Computed values

* MgO in Fm-3m, Rh on Mg's site, charge -1, spin 1, about Oh symmetry, nucleus: Mg with 6 O at 1.97 to 2.12 Å, 4.25 Å from the atom with the most spin, mean of 6 alike: r2SCAN on HSE06 geometries magnesium-25 quadrupole coupling constant eQV_zz/h -7.06 MHz, net unpaired spin inside the atomic Voronoi polyhedron 0.006 electrons